Simulation summary

| compound | space group | case | method | computed band gap [eV] |
|---|---|---|---|---|
| orthorhombic In₂Al₃PAs₄ | Imm2, No. 44 | (001)-plane biaxial strain: +2% | evGW@r²SCAN | 1.87 |
| monoclinic Rb₃KZn₂Pb₂ | Pm, No. 6 | (001)-plane biaxial strain: -2.25% | DFT-HSE06 | 0.57 |